Simulation summary

1. gas-phase dissociative electron attachment e⁻ + MoF5(NHMe) → MoF5 + NHMe⁻: r2SCAN-D4//ωB97X-D3(BJ) (remark: not checked against measurements) thermochemical threshold Eth(0 K) 2.14 eV
2. aqueous cleavage of the Sb-O bond of Sb(OH)2-OSb(OH)2 (a cluster model of the native oxide of a III-V compound of Sb) by acid hydrolysis with H3O⁺, 3 further explicit waters, etchant at 1 mol/L, associative path: ωB97M-V/SMD//B3LYP-D4 (remark: this method missed its lab check; probably too high, as the hydronium must stay beside the bond) reactant-complex free energy at 25 °C, referenced to the free reactants 21.3 kJ/mol, Gibbs free energy of the first intermediate (adduct) relative to the separated reactants at 25 °C 15.8 kJ/mol, Gibbs free energy change from the isolated reactants to the second transition state (hydrogen transfer) at 25 °C 26.1 kJ/mol, G(INT2, adduct) − G(separated reactants) at 25 °C 17.8 kJ/mol, Gibbs free energy of TS3 (H transfer) relative to the separated reactants at 25 °C 19.0 kJ/mol, relative Gibbs energy of intermediate 3 (adduct, 25 °C, separated reactants = 0) 17.0 kJ/mol
3. formation of the LaO⁺/Br⁻ ion pair in electron collisions with free LaOBr molecules: B2GP-PLYP-D3(BJ)//ωB97X-D3(BJ) (remark: not checked against measurements) thermochemical threshold Eth(0 K) 6.42 eV
4. gas-phase reaction WCl5 + Si(OCH3)(OSiH3)3 → W(OSi(OSiH3)3)Cl4 + CH3Cl, second reactant: a molecular model of a methoxy group; surface modeled: silica: ωB97X-D3(BJ) transition-state entropy at 298 K and 1 bar (relative to the separated reactants, doublet path, step 2 of 2) -205.8 J/(mol K), zero-point contribution to the transition-state enthalpy (relative to the separated reactants, doublet path, step 2 of 2) -11.0 kJ/mol
5. appearance of Cl⁺ from gaseous PtCl(CO)2 under electron impact (co-products: Pt(CO)2 + 2 e⁻): PBE0-D3(BJ)//ωB97X-D3(BJ) (remark: not checked against measurements) thermochemical threshold Eth(0 K) 15.13 eV
6. the gas-phase dissociation SbCl2(SH)⁻ → SbCl(SH)⁻ + Cl: ωB97M-V//ωB97X-D3(BJ) (remark: not checked against measurements) E_diss at 0 K 3.33 eV
7. amorphous ternary oxide containing indium and gallium in a mole ratio of 1 to 2, O atom (neighbours Ga at 1.81 Å (which has 4 O), Ga at 1.90 Å (6 O), In at 2.02 Å (5 O); 2.5 Å from the defect) at an O vacancy holding one H (charge +1; as H on metal; the missing O was bonded to 2 In and 2 Ga; nearest metals Ga at 1.8 Å, Ga at 2.2 Å, In at 2.3 Å, In at 2.7 Å and Ga at 3.5 Å): HSE06 ΔSCF on r2SCAN geometries (remark: not checked against measurements; a learned potential made the glass; includes a lasting rearrangement of the glass; without the cell's charged background, about 0.2 eV higher per unit of positive charge) oxygen 1s core-level binding energy minus its mean value in the film without defects -0.08 eV
8. SiOCH model surface of methylated a-SiO2 (2.8 Si-CH3/nm², 1.4 OH/nm²), reaction O-[C3H9Si]* + MoCl5 → O-MoCl4* + [C3H9Si]Cl at a full inhibitor layer of (dimethylamino)trimethylsilane (bound by SiMe3(NMe2) + H* → SiC3H9* + C2H7N; 0.7 per nm²), 1.45 nm² cell: r2SCAN+rVV10 (remark: one patch of a glass that a learned potential made; the slab may have a lower form) net Bader charge of the reacting O atom at the TS -1.49 e, net Bader charge of the reacting Si atom at the TS 2.85 e, net Bader charge of the reacting Mo atom at the TS 2.19 e, net Bader charge of the reacting Cl atom at the TS -0.56 e